Ge$_{2}$Ir$_{2}$Tb in P4/nmm, No. 129, (100) facet, 6.3 Å slab by DFT-PBEsol -> net moment 1.16 μB/atom
Co$_{5}$Fe in P4/mmm, No. 123 by PBEsol+SOC -> net moment 1.74 μB/atom